Simulation summary

- 3C-SiC, point defect Feᵢ, charge +2, no free-carrier scattering, 1e20 defects/cm³: PBEsol (partly with r2SCAN force constants) + T-matrix and Boltzmann transport (remark: the same calculation in r2SCAN missed its lab check on dopants that give free carriers; the defect's scattering is probably a little low; may not be converged in the phonon mesh) lattice contribution to thermal conductivity at room temperature including boundary scattering with Lb = 20 nm 28.5 W/(m·K), lattice contribution to thermal conductivity at room temperature including boundary scattering with Lb = 100 nm 63.7 W/(m·K), lattice contribution to thermal conductivity at room temperature including boundary scattering with Lb = 1000 nm 120 W/(m·K)